Compound & System & Functional & Remark & WF of the uncoated surface [eV] \\
\hline
bare Pt(111) & ordered monolayer of C6H6O (R-OH → RO* + ½ H2, R = phenyl), 3.75 molecules per nm², 1 per cell & optB88-vdW on rev-vdW-DF2 geometries & not checked against measurements; noisy by about 0.05 eV & 6.00 \\